DFT results

Zn(C2H5)2 on the (111) surface of rhodium precovered with 6.0 chlorine atoms per nm² (1.01 nm² cell) was studied in rev-vdW-DF2, where its d_max(Zn-C) within the adsorbate equals 1.99 Å and its longest intra-adsorbate C-C bond length equals 1.53 Å.